First-principles data

crystal & symmetry & functional & B_0 [GPa] \\
\hline
orthorhombic Rb4Cu4Br8Cl3 & No. 65 & r²SCAN+rVV10 & 34 \\